First-principles data

- clean α-Al2O3(0001), surface Al atom (bonded to 3 O, and to Cl of the adsorbate; 0.4 Å above the adsorbate-free surface's top heavy atom; one of 3 alike) beside intact adsorbed TiCl4, 0.73 nm⁻² coverage: r2SCAN+rVV10 (remark: partly dissociated, with a bond stretched by over 18%) shortest Al–O bond length 1.70 angstrom, max. Al-O bond distance 1.82 angstrom, Al(surface)-Cl(adsorbate) bond distance 2.24 angstrom